crystal & symmetry & functional & calculated smallest direct gap [eV] \\
\hline
AgScSe$_2$ & I4$_1$/amd, no. 141 & PBE & 1.053 \\